Crystal; Space group; Case; Theory; Remark; Result
post-reactive complex for In(CH₃)₃ + SnCl₄ → In(CH₃)₂Cl + Sn(CH₃)Cl₃ (ligand exchange, gas phase); -; singlet state; r²SCAN-D4//ωB97X-D3(BJ); not checked against measurements; enthalpy relative to the separated reactants at 298 K -150.1 kJ mol⁻¹
RhH(CO)₄* → RhH(CO)₃* + CO* on NH/Rh(111) (NH precoverage = 6.0 nm⁻²); -; surface cell area 1.01 nm²; harmonic transition-state theory on optB88-vdW//rev-vdW-DF2; "the same calculation in rev-vdW-DF2 missed its lab check on clean surfaces' barriers; no saddle, as the path falls straight to the products; may be too fast, as any rise to the separated fragments isn't counted"; common logarithm of the reaction probability per surface collision from the gas phase at 300 °C, layer blocking not included 0.0
amorphous indium gallium oxide with an atomic In:Ga ratio of 1:2; -; "O atom (bonded to 2 In and 1 Ga; 3.85 Å from the defect) at an O vacancy holding two H (charge 0; as two H on metals; the missing O was bonded to 1 In and 2 Ga; nearest metals Ga at 2.0 Å, Ga at 2.2 Å, In at 2.3 Å, Ga at 2.8 Å and Ga at 3.5 Å)"; HSE06 on r²SCAN geometries; "such values missed their lab check; a learned potential made the glass"; ¹⁷O C_Q 5.87 MHz
amorphous indium gallium oxide with an atomic In:Ga ratio of 1:5; -; O atom (bonded to 2 In and 1 Ga at 1.85 to 2.27 Å), defect-free, melt-quenched sample 3; HSE06 on r²SCAN geometries; "such values missed their lab check; a learned potential made the glass"; ¹⁷O C_Q 5.04 MHz
carbon (C); Fd3̄m, no. 227; Be_C center, q = +1, 3 unpaired spins; PBEsol (partly with r²SCAN force constants) + T-matrix; "not checked against measurements; leaves out scattering by the defect's spin or reorientation; from a small supercell, whose images affect the defect strongly"; lowest resonance frequency of phonon scattering from scattering phase shifts, sharp and broad resonances alike 28 THz
wurtzite aluminum nitride; -; nearest-neighbor V_N–Sc_Al pair, charge +2, spin 1/2, about Cs symmetry, nucleus: Al with 3 N at 1.82 to 1.84 Å, 3.43 Å from the atom with the most spin; DD-PBE0 on HSE06 geometries; -; "²⁷Al quadrupolar coupling constant 25.8 MHz; net unpaired spin inside the atomic Voronoi polyhedron 0.059 electrons"
CH₃N(C)CHCHO adsorbed on the Co (0001) facet; -; -; r²SCAN+rVV10//rev-vdW-DF2; the same calculation in rev-vdW-DF2 missed its lab check; formation energy (gas-phase reference states: CH₄, NH₃, H₂O, H₂) 5.51 eV
low-density a-InGaZnO₄ (ρ = 5.53 g/cm³); -; "In atom (bonded to 4 O; to 5 O without the defect; 3.31 Å from the defect) at an O vacancy with one H 2.7 Å away (charge -1; as H on metal; the missing O was bonded to 2 In and 1 Zn; the metals nearest to the vacant site are Zn at 1.7 Å, In at 1.7 Å, In at 2.3 Å, Zn at 3.2 Å and In at 3.3 Å)"; LAK on r²SCAN geometries; "such values missed their lab check, which had only other elements; a learned potential made the glass; metals trap two of the electrons, and in HSE06 such forms are almost never as stable as charge +1; the sign means little, as η is near 1"; ¹¹⁵In nuclear quadrupole coupling constant (C_Q) -232 MHz
CCO adsorbed on Al/Ru-terminated RuAl(110); -; -; r²SCAN+rVV10//rev-vdW-DF2; "the same calculation in rev-vdW-DF2 missed its lab check; the slab's lower magnetic state isn't used"; formation energy w.r.t. CH₄(g) + H₂O(g) + H₂(g) 3.23 eV
reactant complex of the gas-phase protolysis Ru(Me-amd)2(CO)2 + N2H4 → Ru(Me-amd)(NH2NH)(CO)2 + HMe-amd; -; "singlet; HMe-amd: N,N'-dimethylacetamidine, Me-amd: N,N'-dimethylacetamidinate"; PW6B95-D3(BJ)//ωB97X-D3(BJ); not checked against measurements; enthalpy relative to the separated reactants at 298 K -24.3 kJ mol⁻¹
(101) face of alpha-cristobalite SiO₂ carrying 4.9 hydroxyls per square nanometre as single silanols; -; "C atom (in C6H19N3Sb; bonded to 3 H and N; C-N 1.45 Å; one of 4 alike) of reacted Sb(NMe2)3 (turned into C6H19N3Sb (with H from the slab, on O)), adsorption density 0.61 nm⁻²"; PBEsol ΔSCF on r²SCAN+rVV10 geometries; "not checked against measurements; other products may be lower; less sure, as electrons probably drifted into a level that the hole pulls down"; core-level C 1s binding-energy shift (relative to C bonded to 3 H and N in gaseous Sb(NMe2)3) 0.43 eV
HfO2; Pca21; N on O's site, charge +2, at a 3-fold site of O, C1 symmetry; HSE06 at r²SCAN's lattice; -; N-O bond distance at the defect site 1.381 Å
chd adsorbed on Mo(110) precovered with 5.3 I per nm²; -; 1.12 nm² cell, chd: 1,3-cyclohexadiene; r²SCAN+rVV10//rev-vdW-DF2; "the same calculation in rev-vdW-DF2 missed its lab check on clean surfaces; the layer rearranges into a higher form than its reference, and a lower one may exist"; "adsorption energy ΔE_ads (exothermic negative) -0.65 eV; change in adsorption energy relative to the clean surface (positive = weaker binding) 2.39 eV"
gaseous IrFCl2; -; name: dichlorofluoroiridium; binary-encounter-Bethe (BEB) theory on G0W0 levels//ωB97X-D3(BJ); not checked against measurements; "electron collisional ionisation rate coefficient in a Maxwellian plasma with kT_e = 2 eV 2.8e-16 m³/s; electron collisional ionisation rate coefficient in a Maxwellian plasma with kT_e = 3 eV 2.5e-15 m³/s; electron collisional ionisation rate coefficient in a Maxwellian plasma with kT_e = 5 eV 1.7e-14 m³/s; electron collisional ionisation rate coefficient in a Maxwellian plasma with kT_e = 10 eV 9.1e-14 m³/s"
fragmentation of surface-bound SiH₃CH₃ into surface-bound CH₃ and SiH₃ on silicon-terminated NiSi₂(111) with 15.6 predeposited silicon atoms per square nanometer; -; surface cell area 1.15 nm²; harmonic transition-state theory on rev-vdW-DF2; this method missed its lab check on clean surfaces' barriers; "log10 of the rate constant of the forward reaction in s⁻¹ at 200 °C -6.9; log10 of the rate constant of the forward reaction in s⁻¹ at 300 °C -3.7; log10 of the rate constant of the forward reaction in s⁻¹ at 400 °C -1.5; log10 of the fraction of gas-phase collisions with the surface that lead to reaction at 300 °C -16.4"
rhombohedral perovskite lanthanum aluminate; -; nearest-neighbor Mg_Al–Ca_La pair, ground-state configuration in each charge state; HSE06; "rough, as the host's stress is far from linear; the pair may not be bound; it may have changed its form; not checked against measurements"; defect level E(0/-2) − E_v in the most stable orientation, uniaxially stressed along [100] to +1% strain 0.682 eV
TiO₂ in the amorphous state; -; reaction Ti-O + CH3OH → Ti-OCH3 + H-O of one molecule with one Ti-O bond, attack at the Ti of one TiO6 unit, 1.96 Å bond taken as typical, leaving O shared by 3 Ti at 99° and 102° to this bond; rev-vdW-DF2 on r²SCAN+rVV10 geometries; "barely checked against measurements; a learned potential made the glass; other bonds change too; probably about 0.2 eV too low, to judge by coupled cluster on molecules; the search is unsure in glasses with a metal; includes the molecule's move from another atom, where it may react more easily; the attacked bond doesn't fully break"; energy barrier relative to the most stable pre-reaction complex at the bond 3.72 eV
bare Ta(110); -; "N atom (in C6H18HfN3; bonded to 2 C and Hf, and to Ta of the surface; one of 2 alike) of the adsorbed product of the step Hf(NMe2)4 → Hf(NMe2)3* + NMe2*, coverage 0.81 per nm²"; r²SCAN on r²SCAN+rVV10 geometries; the product may have lower forms; "Bader charge on N in the ground state -1.32 e; QTAIM charge of N in the presence of the core hole, including the hole's charge -1.23 e; increase in the adsorbate's Bader electron population with the core hole (an overestimate of the charge transfer) 0.68"
Hf on Ga's site with added H near the interface of amorphous Al2O3 on β-Ga2O3(-201); -; 2.3 Å into β-Ga₂O₃ from interface 1; HSE06; "one site in one model; its depth differs with its charge; not checked against measurements"; passivation reaction energy (negative if exothermic) exchanging atoms with H2 molecules (Fermi level at mid-gap of β-Ga2O3) -0.89 eV
amorphous Al2O3 with 7.2 OH per nm²; -; "band of the bend of OH bonded to two Al (the 4th highest in wavenumber of 4 such; one mode per cell) at the reacting site after the step O-H* + HfCl4 → O-HfCl3* + HCl, 1.1 nm² cell"; rev-vdW-DF2; "such values missed their lab check in r2SCAN+rVV10; one small patch, and a learned potential made the glass; other bonds also changed, which the equation doesn't show; the product may have lower forms"; band position (harmonic approximation) 726 1/cm
gaseous MoCpBr2; -; name: dibromo(cyclopentadienyl)molybdenum; G0W0@ωB97X-D3(BJ)//ωB97X-D3(BJ); not checked against measurements; "binding energy of occupied level 1, counted from the highest, with levels of like energy grouped 7.6 eV; binding energy of occupied level 2, counted from the highest, with levels of like energy grouped 8.2 eV; binding energy of occupied level 3, counted from the highest, with levels of like energy grouped 9.2 eV; binding energy of occupied level 4, counted from the highest, with levels of like energy grouped 9.2 eV; binding energy of occupied level 5, counted from the highest, with levels of like energy grouped 9.5 eV; binding energy of occupied level 6, counted from the highest, with levels of like energy grouped 10.0 eV"
Ia-3 phase of In₂O₃ with rhenium incorporated at 3.12% of its indium sites (9.5×10²⁰ dopants per cm³); -; periodic supercell, dopant charge state q = 0, site next to 6 O, undoped r2SCAN cell parameters, site point group -3, SOC not included; HSE06 on r²SCAN geometries; "not checked against measurements; one dopant per cell can't show mixed charge states"; number of delocalised electrons contributed per dopant 1
wet-etch step in which aqueous HF₂⁻ breaks the Hf-O bond of the HfO₂ cluster model Hf(OH)₃-OHf(OH)₃; -; 3 added explicit waters, c(etchant) = 1 mol/L, via initial addition of the new group to the metal; ωB97M-V/SMD//B3LYP-D4; "this method missed its lab check; the metal has fewer neighbors than in many solids, so may react far more easily than its film; the metal may hold too few waters; ωB97M-V's barriers on metals are below measured ones; forms with a further bridge, which can be much lower, were left out"; "contribution of the gas-phase electronic energy to Δ‡G at T = 25 °C 43.4 kJ mol⁻¹; continuum solvation contribution to ΔG‡ at 25 °C 20.8 kJ mol⁻¹; ZPE correction to the activation free energy at 25 °C -1.6 kJ mol⁻¹; ΔH‡_thermal (25 °C, excl. ZPE) 0.4 kJ mol⁻¹; entropy correction (-TΔS) to the Gibbs activation energy at 25 °C -2.3 kJ mol⁻¹"
SiH₂I₂ + CH₃C(O)OH → SiHI₂OC(CH₃)(O) + H₂ (gas-phase protonolysis); -; -; transition-state theory with Eckart tunneling on PBE0-D3(BJ)//ωB97X-D3(BJ); the same calculation in ωB97M-V missed its lab check on rates; "common logarithm of the high-pressure limiting rate coefficient in cm³ molecule⁻¹ s⁻¹ at 100 °C -23.7; common logarithm of the high-pressure limiting rate coefficient in cm³ molecule⁻¹ s⁻¹ at 200 °C -22.0; common logarithm of the high-pressure limiting rate coefficient in cm³ molecule⁻¹ s⁻¹ at 300 °C -20.8; common logarithm of the high-pressure limiting rate coefficient in cm³ molecule⁻¹ s⁻¹ at 400 °C -20.0"
zinc-blende GaP; F-43m; interstitial H, net spin 1 μB at charge 0 and 0 μB at charge -1, in a metastable form at charge -1; HSE06; "one charge is never the lowest (negative U); such values missed their lab check"; "emission bandwidth at 0 K for electron capture by a center of charge 0 0.17 eV; 0 K emission peak width (FWHM) for capture of a VBM hole by the -1 charge state 0.18 eV"
HfO2 on In-terminated InAs(001); -; "As atom (bonded to 1 Si at 2.42 Å and 3 In at 2.67 to 2.74 Å; bonded to the added Si; 1.9 Å into the InAs from the interface) at an In dangling bond (backed by two As and one O) with Si in place of the In (charge +1; spin moment 1 μB; 0.1 Å into the InAs from the interface) in a stack"; HSE06 ΔSCF; "atoms' shifts narrowly missed their lab check; one small model of the interface; the mean of any spin-split line"; As 3d BE shift vs. the same atom without the defect 0.21 eV
gas-phase oxidative-addition pathway from NiCl₂ + HI to NiHCl₂I; -; -; r²SCAN-D4//ωB97X-D3(BJ); "the same calculation in ωB97M-V missed its lab check on transition metals' reaction enthalpies; spin-contaminated; a species has a lower, rearranged form"; enthalpy of reaction at 298 K 87.0 kJ mol⁻¹
4H-silicon carbide; P6₃mc, no. 186; nearest-neighbor Ge_Si–B_C pair, ground-state configuration in each charge state; DD-r²SCAN; not checked against measurements; "V_rel (q = 0) 7.5 Å³; slope of the defect formation energy versus biaxial strain in the (001) plane (tensile positive) for charge state 0 -157 meV/%; strain derivative of the defect formation energy for uniaxial stress along [100] (tensile strain positive), charge state 0, minimum over defect orientations -95 meV/%; dE_f/dε for uniaxial stress ∥ [100] (ε > 0 in tension, q = 0, max. over orientations) -1 meV/%"
polar Pca2₁ phase of HfO₂ with 12.5 cat.% Ho and compensating vacancies on 3.12% of O sites; -; fully relaxed, one Hf₂₈Ho₄O₆₂ special quasirandom structure (SQS), single-domain, x_1 along the long axis and x_3 along P, with P referenced to fluorite; r²SCAN; not checked against measurements; "C44 79 GPa; C55 62 GPa; C66 104 GPa"
the aqueous cleavage of the Sc-O bond of ScF2(H2O)-OSc(OH)2(H2O) (a cluster model of Sc2O3) by H2O2 (keeping its O-O bond); -; 3 further explicit waters, etchant at 1 mol/L, a path on which the metal first binds the new group; ωB97M-V/C-PCM//B3LYP-D4; "this method missed its lab check; the metal has fewer neighbors than in many solids, so may react far more easily than its film; the metal may hold too few waters; ωB97M-V's barriers on metals are below measured ones; forms with a further bridge, which can be much lower, were left out"; "Gibbs free energy barrier at 25 °C (largest rise from the reactants or any preceding minimum) 55.3 kJ mol⁻¹; log10 k (Eyring, per bond, k in s⁻¹, 25 °C, 1 M etchant) 3.1"
bismuth grain-boundary diffusion along the CSL Σ5 (310)[001] symmetric tilt boundary in face-centred cubic copper; -; -; RPBE; the same calculation in r2SCAN missed its lab check; "Bi_Cu–V_Cu pair migration barrier along [001] 1.64 eV; E_m(Bi_i) along [001], interstitial or interstitialcy 1.34 eV; E_m(Bi_i) along [13̄0], interstitial or interstitialcy 1.49 eV"
ferroelectric orthorhombic (Pca2_1) ZrO₂ (001) film sandwiched between short-circuited SrO-terminated SrVO₃(001) electrodes; -; 8 cation layers thick, cubic perovskite SrVO₃ electrodes strained to the film, abrupt single-domain model, P relative to cubic fluorite; self-consistent HSE06 on r²SCAN+rVV10 geometries; "not checked against measurements; the electrode is strained by up to 6.3%; sensitive to spin; a hybrid is unreliable in the metal"; out-of-plane electric field E_z inside the film (negative if antiparallel to P) 4.2 MV/cm